DFT results

Ge2SiC (P3m1), (11-20) surface, 3.6 Å film / DFT-PBE / electron affinity 4.37 eV